Simulation summary

free-standing Hf0.5Zr0.5O2 slab (parent phase: polar orthorhombic Pca21, orientation: (101), cation layers: 8), bare slab with optimized in-plane lattice, c as the polar axis, Hf planes alternating with Zr planes, areas and positive/negative faces defined as cut | HSE06 on r2SCAN+rVV10 geometries (remark: not checked against measurements) | E(parent bulk) − E(monoclinic P21/c bulk): 66.5 meV per cation
vacuum-separated HfO2 (112) slab containing 8 cation planes and constructed from the tetragonal structure (space group P42/nmc), 3 O removed from each face of the 36 Å² slab cell with 2 F added for each one, indexed using cell edges of 3.6, 3.6 and 5.2 Å | PBEsol on r2SCAN+rVV10 geometries (remark: not checked against measurements) | E(parent bulk) − E(monoclinic P21/c bulk): 134.8 meV per cation
free-standing ZrO2 slab (parent phase: polar orthorhombic Pca21, orientation: (011), cation layers: 7), polar axis along c, clean surfaces | r2SCAN+rVV10 (remark: not checked against measurements) | E(parent bulk) − E(monoclinic P21/c bulk): 34.8 meV per cation